Computed values

Crystal; Space group; System; Method; Result
orthorhombic Ba2PtSi; #38; Sr substituting for Ba (next to 6 Ba, 3 Pt and 4 Si), site fraction 1/16; HSE06; average DOS within approximately ±0.4 eV of the Fermi level 0.447 states/eV per atom
Ga4NP2Sb; Pmm2; -; r2SCAN+SOC; average DOS within approximately ±0.4 eV of the Fermi level 0.113 states/eV per atom
rhombohedral Ca2PtAl3; #166; Mg substituting for Ca, 25% Mg doping; PBEsol; average DOS within approximately ±0.4 eV of the Fermi level 0.429 states/eV per atom
tetragonal Ti2WAl; #123; Ni substituting for Al, site fraction 1/8; PBEsol; average DOS within approximately ±0.4 eV of the Fermi level 0.769 states/eV per atom
C15 GdNi2; -; -; HSE06; "average DOS within approximately ±0.4 eV of the Fermi level 0.440 states/eV per atom; DOS spin polarization near E_F 47.21 %; maximum site-projected spin moment 7.437 Bohr magnetons"
tetragonal YPd9In2; #123; neutral antisite Pd on the In sublattice, supercell of 24 atoms; r2SCAN; average DOS within approximately ±0.4 eV of the Fermi level 0.787 states/eV per atom
rhombohedral Y8As4PSe3; #166; neutral Y vacancy (next to 3 As, 1 P and 2 Se), supercell of 32 atoms; PBEsol; average DOS within approximately ±0.4 eV of the Fermi level 0.195 states/eV per atom
rhombohedral Hf2CSb; #166; -; HSE06; average DOS within approximately ±0.4 eV of the Fermi level 0.419 states/eV per atom
La2CoPdC; P4/mmm; -; HSE06; average DOS within approximately ±0.4 eV of the Fermi level 0.410 states/eV per atom
Lu5Sn3; P63/mcm; -; LDA; average DOS within approximately ±0.4 eV of the Fermi level 0.572 states/eV per atom
Mg9Si5; P63/m; Ag substituting for Mg (4-fold site), 1 in 18; rVV10; average DOS within approximately ±0.4 eV of the Fermi level 0.221 states/eV per atom
orthorhombic TaNbZn6; #25; -; HSE06; "average DOS within approximately ±0.4 eV of the Fermi level 0.457 states/eV per atom; excess enthalpy over a mechanical mixture of P-6m2 TaZn3 and P-6m2 NbZn3 1.107 meV per atom"
monoclinic Ca9Mg9Pd16Au2Si18; #12; dopants far apart; PBEsol; average DOS within approximately ±0.4 eV of the Fermi level 0.417 states/eV per atom
Mg6Ir; Cmcm; neutral Ir-on-Mg antisite (next to 2 Ir and 7 Mg), 42-atom cell; LDA; average DOS within approximately ±0.4 eV of the Fermi level 0.449 states/eV per atom
trigonal Mg3RuZn8; #156; neutral Mg vacancy (next to 4 Mg and 12 Zn), supercell of 36 atoms; HSE12s; average DOS within approximately ±0.4 eV of the Fermi level 0.210 states/eV per atom
NiAs-type PtSn; -; Hf substituting for Sn, site fraction 1/16; AM05; average DOS within approximately ±0.4 eV of the Fermi level 0.359 states/eV per atom
Ca2Au3InGa4; P-4m2; -; MS2; average DOS within approximately ±0.4 eV of the Fermi level 0.385 states/eV per atom
tetragonal titanium trialuminide (TiAl3); #139; Nb substituting for Ti (site 2 of 2), 12.5% Nb doping; r2SCAN; average DOS within approximately ±0.4 eV of the Fermi level 0.335 states/eV per atom
CsCl-type ruthenium monosilicide; -; Au substituting for Si, site fraction 1/16; HISS; average DOS within approximately ±0.4 eV of the Fermi level 0.158 states/eV per atom
Sc8SiAs3Te4; R-3m; neutral As-on-Sc antisite (next to 3 As and 3 Te), 32-atom cell; PBEsol; average DOS within approximately ±0.4 eV of the Fermi level 0.374 states/eV per atom
hexagonal LaNi2In; #194; Ba substituting for La, site fraction 1/8; r2SCAN; average DOS within approximately ±0.4 eV of the Fermi level 0.697 states/eV per atom
tetragonal LaRu2Sb2; #129; neutral La vacancy, supercell of 30 atoms; HSE12s; average DOS within approximately ±0.4 eV of the Fermi level 0.483 states/eV per atom
Ti3Pt2Ga; P4/mmm; Ge substituting for Ga, 1 in 4; HSE06; average DOS within approximately ±0.4 eV of the Fermi level 0.692 states/eV per atom
MoRu5; P-6m2; W substituting for Mo, 25% W; HSEsol; average DOS within approximately ±0.4 eV of the Fermi level 0.684 states/eV per atom